According to DFT (PBEsol), AuPd2RhSc4(10-10) (space group R-3m) (5.3 Å film) has a WF of 3.44 eV.
According to SevenNet-0 (machine-learned potential), CCr2La2Si2(100) (space group I4/mmm) (6.0 Å film) has a surface formation energy of 0.94 J/m^2.
At the r2SCAN meta-GGA level, the (110) surface of HfNbTi3C5 (space group I4mm) (6.6 Å film) shows a WF of 3.91 eV.
According to DFT (PBEsol), Ti4MnRh3 (space group P4/mmm) has a V/N of 14.0 A^3/atom.
According to PET-OMAD-S (machine-learned potential), ordered Cu2SiTe0.5Se2.5 (space group P1) has a transverse acoustic velocity vT in polycrystalline form of 2.269 km s⁻¹ and a θD^el of 274.0 K.
At the r2SCAN meta-GGA level, a neutral vacant strontium site (next to 4 S and 2 Se) in ordered SrS0.2Se0.8 (space group I4/mmm) (30-atom cell, from the pure elements) shows a defect formation enthalpy ΔHf of 7.71 eV.
At the DFT-LDA level, AlY(110) (space group Pm-3m) (7.6 Å film) (remark: doubtful: it includes the strain energy of another functional's geometry) shows a surface formation energy of 1.37 J/m^2.
According to HSE06 hybrid DFT, Ag2Ba2S2Se(001) (space group C2/m) (17.8 Å film) has a surface formation energy of 0.27 J/m^2.
According to r2SCAN meta-GGA, a neutral vacant hafnium site (site 2 of 2) in Hf2Se8VZr (space group P2/m) (24-atom cell) has an electronic density of states near the Fermi level (within about 0.4 eV) of 0.359 states/eV per atom, an electron spin polarization in an energy window around EF of 45.95 % and a maximum local spin moment of 1.487 Bohr magnetons.
According to rev-vdW-DF2, In3GaAl2Te6 (space group Cm) has an alloy formation enthalpy from the C2/m parent compounds Ga2AlTe3 and In2AlTe3 of 8.359 meV per atom.
According to HISS, the (110) surface of KAs2 (space group C2/m) (13.7 Å film) has a calculated band gap Eg of 1.14 eV.
According to r2SCAN meta-GGA, Cr2Ti4TaNbN8 (space group C2/m) has a calculated density of 7.263 g/cc, an average distance from each atom to its closest neighbor of 2.116 Å, a cell length a of 10.42 Å, a cell length b of 6.045 Å, a c of 6.039 Å and a β (conventional cell) of 125.0 °.
At the r2SCAN meta-GGA level, Rb2NaP (space group P63/mmc) shows a cell length a of 5.302 Å and a c of 11.13 Å.
At the r2SCAN meta-GGA level, a neutral vacant palladium site (11-fold site) in AsPd5Pt (space group P4/mmm) (28-atom cell, from the pure elements) shows a defect formation enthalpy ΔHf of 1.11 eV.
At the DFT-LDA level, GaRu4Sc5(110) (space group P4/mmm) (9.1 Å film) shows an electronic density of states near the Fermi level (within about 0.2 eV) of 0.817 states/eV per atom.
According to r2SCAN meta-GGA, a neutral W-on-Ta antisite (next to 7 Ta and 1 W) in Ta5W2 (space group R-3m) (28-atom cell, W-rich) has a defect formation enthalpy ΔHf of -0.33 eV.